Computed values

- a shorted capacitor of wurtzite Al0.67Sc0.33N (0001) between Ti-ended TiN(111) electrodes, 8 cation planes thick, ordered alloy with zigzag chains of the rarer cation, rock-salt TiN strained to fit the film, abrupt single-domain model, with Ru in place of the metal of the electrode's first plane at its top interface, polarized toward the top interface, at the interface that the polarization points away from: r²SCAN+rVV10 (remark: not checked against measurements; the electrode is strained by up to 5.6%) areal density of Sc(film)–Ti(electrode) contacts 14.5 per nm², minimum d(Sc–Ti) across the interface (film Sc, electrode Ti) 2.69 angstrom, average Sc(film)–Ti(electrode) contact distance 3.17 angstrom